First-principles data

Ta11W (space group Cmmm); PBEsol; mean atomic volume 17.4 Å³ per atom
Rb2AgCuTe2 (space group No. 187); HSE06; mean atomic volume 33.4 Å³ per atom
In4Al3P5As2 (space group No. 160), at 4 GPa; HSE06; cell length a 4.012 angstrom; c 68.98 angstrom; mass per unit volume 4.377 g/cm³; average nearest-neighbor distance 2.415 angstrom; shortest P–neighbor distance in the first coordination shell 2.324 angstrom; maximum first-shell P–neighbour separation r_max 2.521 angstrom
SrSn2Te3 (space group No. 164); LDA; hole effective mass (harmonic mean over directions) 0.132 m₀; arithmetic mean of the Voigt and Reuss shear moduli 27.10 GPa; E_Hill 68.14 GPa; c11 80.02 GPa; c12 20.96 GPa
La2Pd4Al3Si (space group No. 115), on the lattice of La2Pd4Ga3Si; r²SCAN (remark: doubtful); mean density of states in a window of roughly ±0.2 eV centred on E_F 0.563 states/eV per atom
Kr (space group Fm-3m); rVV10; mean atomic volume 42.3 Å³ per atom
La4AsTe7 (space group No. 115); r²SCAN; lowest Γ-point phonon frequency excluding acoustic modes (imaginary reported as negative) 32.56 cm^-1
Ti3Pt2Ni (space group No. 11); SevenNet-0 (machine-learned potential); mean atomic volume 15.4 Å³ per atom
Hf3GeO (space group No. 63); SevenNet-l3i5 (machine-learned potential); formation energy -1.40 eV/atom
PuGe2 (space group No. 191); HISS (remark: not the ground state); calculated E_g 0.00 eV
Rb2Ge2Se5 (space group No. 14); r²SCAN; mean atomic volume 35.3 Å³ per atom
HfSi2O6 (space group No. 21), at 20 GPa; HSE06@PBE; calculated min. direct gap 4.355 eV
C18H18Cl2N2O2 (space group No. 2), -2% biaxial strain in the (010) plane; r2SCAN+D3(BJ); electron effective mass 3.45 m₀
IrSF (space group P3m1); rev-vdW-DF2; c13 30.30 GPa; c33 43.68 GPa; c44 21.10 GPa; ν_VRH 0.253
K4Ca4AsP3 (space group No. 2); PET-OMat-S (machine-learned potential); S-wave velocity of the polycrystalline material 2.265 km/s; Θ_D (elastic) 236.5 K
Ta3Pd (space group Cmmm); PBEsol; mean atomic volume 16.8 Å³ per atom
Ga2InB3N6 (space group No. 189); PET-OMat-S+D3(BJ) (machine-learned potential); lowest Γ-point phonon frequency excluding acoustic modes (imaginary reported as negative) -416.7 cm^-1
LiLaNiSi (space group No. 216); PBEsol; lowest Γ-point phonon frequency excluding acoustic modes (imaginary reported as negative) 106.3 cm^-1
Ti3FeTe6 (space group No. 148); LDA; mean atomic volume 22.1 Å³ per atom
cubic perovskite SrNbO3 (space group Pm-3m), -0.8% biaxial strain in the (111) plane; r²SCAN; cell length a 4.028 angstrom; mass per unit volume 5.806 g/cm³; average nearest-neighbor distance 2.178 angstrom; shortest Sr–neighbor distance in the first coordination shell 2.833 angstrom; maximum first-shell Sr–neighbour separation r_max 2.864 angstrom; lattice strain Δd/d_0 of the (111) planes 0.844 %; vs expt.: unstrained SrNbO3 (cubic perovskite, Pm-3m): a = 4.023 Å
AgNa4Cl5 (space group No. 71), on the lattice of KNa4Cl5; r²SCAN; calculated min. direct gap 3.530 eV
lonsdaleite (carbon); LDA; lowest Γ-point phonon frequency excluding acoustic modes (imaginary reported as negative) 515.9 cm^-1
MnCo2Pb (space group No. 225), +1.5% uniaxial strain along [001]; LDA; mean density of states in a window of roughly ±0.2 eV centred on E_F 0.380 states/eV per atom; avg. Fermi velocity v_F 5.025 10⁵ m/s; spin polarization near E_F 62.86 %; maximum spin magnetic moment on a single atom 3.066 μB
MnFe5CoGe (space group No. 10), +1% biaxial strain in the (100) plane; HSE06; net spin moment 2.50 μB per atom
WO3 (tungstic oxide) (space group No. 191), on the lattice of UO3; PBEsol; R(589 nm) 48.87 %; 589 nm refractive index 4.411; Im(ñ) at 589 nm 2.287; 193 nm refractive index 1.312; Im(ñ) at 193 nm 1.629; vs expt.: unstrained WO3 (P21/c): refractive index 2.3
Ba3Co2O6 (space group No. 139); PBEsol+DMFT; largest persistent d-electron local moment in the paramagnet 3.663 μB; maximum instantaneous local moment of a d shell 3.703 μB
K3AlF6 (potassium hexafluoroaluminate) (space group No. 139); PET-MAD-S 1.6 (machine-learned potential); mean atomic volume 16.5 Å³ per atom
V3Cr2Al (space group No. 123); r2SCAN+rVV10; formation energy -0.07 eV/atom
SrGa2AsPO7 (space group R3); PBEsol; formation energy -2.01 eV/atom
Co4PtAl5 (space group P4/mmm), +0.8% biaxial strain in the (001) plane; SevenNet-l3i5 (machine-learned potential); energy relative to the unstrained structure 0.854 meV/atom; direction-averaged in-plane stress σ_ip (positive for tension) 1.427 GPa
Mg2Hg2Zn3S7 (space group Cm); MACE-MPA-0 (machine-learned potential); mean atomic volume 22.9 Å³ per atom
CrFe5Pt (space group R3m); SevenNet-l3i5 (machine-learned potential); c44 53.21 GPa; ν_VRH 0.389; longitudinal acoustic velocity (polycrystalline average) 5.611 km/s; S-wave velocity of the polycrystalline material 2.395 km/s; Θ_D (elastic) 350.0 K